First-principles data

When the (110) surface of half-Heusler TiIrAs (F-43m) (10.4 Å film) is calculated with r2SCAN+SOC, the E_vac − E_VBM is 4.2 eV.